DFT results

formula	symmetry	functional	result
Y2GaSbO7	No. 74	DFT (r2SCAN)	highest phonon frequency 797 cm-1; mean phonon frequency 361 cm-1; Debye temperature of the mean phonon frequency 693 K; widest phonon gap 10 cm-1; zero point energy 67.1 meV/atom; isochoric specific heat at 298 K 0.435 J/(g K)
SrNi2(AsO4)2	No. 148	r2SCAN+U	highest phonon frequency 924 cm-1; highest longitudinal phonon frequency at gamma 919 cm-1; mean phonon frequency 378 cm-1; Debye temperature of the mean phonon frequency 724 K; widest phonon gap 245 cm-1; zero point energy 70.2 meV/atom
FeTi2O2(PO4)2	No. 14	r2SCAN+U	highest phonon frequency 1214 cm-1; highest longitudinal phonon frequency at gamma 1211 cm-1; mean phonon frequency 474 cm-1; Debye temperature of the mean phonon frequency 910 K; widest phonon gap 165 cm-1; zero point energy 88.2 meV/atom
TaOI2	C2/m	r2SCAN+rVV10	highest phonon frequency 897 cm-1; highest longitudinal phonon frequency at gamma 734 cm-1; mean phonon frequency 189 cm-1; Debye temperature of the mean phonon frequency 363 K; widest phonon gap 112 cm-1; zero point energy 35.2 meV/atom